First-principles data

Task: estimate the GGA-PBEsol result for the (01-12) face of Be1 Hf1 N2 (space group P3m1, #156).
Answer: specific surface energy 1.45 J m⁻²

Q: What does r²SCAN give for the (131) face of C2 Sc2 W1 (space group C2/c, #15)?
A: The specific surface energy is 1.68 J m⁻².